PBE+D3(BJ) gives trigonal Te ((0001) biaxial strain, ε∥ = +2%, ε⊥ = 0) a lowest optical phonon at the zone centre (negative if imaginary) of 80.28 cm⁻¹. PET-OMat-S (machine-learned potential) predicts that Fe3CoMn2 (P3m1) has a lowest optical phonon at the zone centre (negative if imaginary) of 84.43 cm⁻¹. PET-OMat-S (machine-learned potential) gives δ′-NbN (P63/mmc) a lowest optical phonon at the zone centre (negative if imaginary) of 160.0 cm⁻¹. AM05 gives ordered ScIn0.5Ga0.5S3 (P-3m1) a lowest optical phonon at the zone centre (negative if imaginary) of 28.27 cm⁻¹. r²SCAN predicts that Ga3AlP4 (P3m1) has a lowest optical phonon at the zone centre (negative if imaginary) of 73.74 cm⁻¹. PBE gives wurtzite ZnS (P63mc) (+3.6% shear strain between [11-20] and [1-100]) a lowest optical phonon at the zone centre (negative if imaginary) of 68.64 cm⁻¹. SevenNet-l3i5 (machine-learned potential) gives tetragonal GeO2 (-1.6% strain applied along the [100] axis) a lowest optical phonon at the zone centre (negative if imaginary) of 156.2 cm⁻¹. PBEsol predicts that K2S (P63/mmc) has a lowest optical phonon at the zone centre (negative if imaginary) of 39.34 cm⁻¹ and a mean electronic relative permittivity of 3.736. PBEsol gives HfZrO4 (P-4m2) (+2.25% shear strain between [001] and [110]) a lowest optical phonon at the zone centre (negative if imaginary) of 99.79 cm⁻¹, a mean electronic relative permittivity of 5.360 and a long-wavelength refractive index (mean over directions) of 2.315. r²SCAN predicts that HfSn3S8 (R-3m) has a lowest optical phonon at the zone centre (negative if imaginary) of 40.43 cm⁻¹. MACE-MPA-0 (machine-learned potential) predicts that CuZn2O3 (P3m1) has a lowest optical phonon at the zone centre (negative if imaginary) of 59.67 cm⁻¹. GFN1-xTB (tight binding) gives ordered GaP0.5As0.5 (P3m1) a lowest optical phonon at the zone centre (negative if imaginary) of 59.11 cm⁻¹. PBE predicts that ordered Mg0.75Zn0.25O (P4/mmm) (-3.6% strain applied along the [001] axis) has a lowest optical phonon at the zone centre (negative if imaginary) of 141.8 cm⁻¹ and a mean electronic relative permittivity of 3.634. PBEsol predicts that ordered Ge0.25Si0.75 (R3m) ((0001) biaxial strain, ε∥ = +1.5%, ε⊥ = 0) has a lowest optical phonon at the zone centre (negative if imaginary) of 91.72 cm⁻¹. SevenNet-l3i5 (machine-learned potential) gives MoRu2Al (Fm-3m) a lowest optical phonon at the zone centre (negative if imaginary) of 111.3 cm⁻¹. WC gives hexagonal CdSe a lowest optical phonon at the zone centre (negative if imaginary) of 33.61 cm⁻¹.